First-principles data

* Pb$_3$S$_2$Se$_2$Sn (space group P$\bar{1}$), Tl substituting for Pb (next to 4 S and 2 Se), 1 out of 12: MVS theoretical largest E$_g$ near the Fermi energy 0.240 eV, theoretical energy of the lowest unoccupied state relative to the highest occupied state 0.000 eV
* L12 TiPt3 (space group Pm-3m), Ir substituting for Ti, 1 in 8: HSE (remark: doubtful) near-Fermi-level density of states (DOS, window half-width ≈ 0.4 eV) 0.406 states/eV per atom
* Ag$_2$Au$_3$In$_3$(10$\bar{1}$1) surface (space group P6$_3$/mcm), 11.0 Å thick film: SOGGA (remark: doubtful: it includes the strain energy of another functional's geometry) surface energy 0.98 J/m2
* IrGe (space group Pnma), (100) surface, 13.9 Å film: DFT-LDA (remark: doubtful: it includes the strain energy of another functional's geometry) surface energy 2.45 J/m2